## Ga4As3Sb (Pmm2), Ge substituting for As (site 1 of 2), 1 in 12
SCAN+rVV10 results
calculated electronic gap between occupied and empty levels: 0.000 eV

## tetragonal FrLiPo (P4/nmm), substitutional Pt on the Li site, 1 in 8
PBEsol results
remark: doubtful: the moment doesn't fit the electron count, so bands are partly filled on this k-mesh
calculated electronic gap between occupied and empty levels: 0.000 eV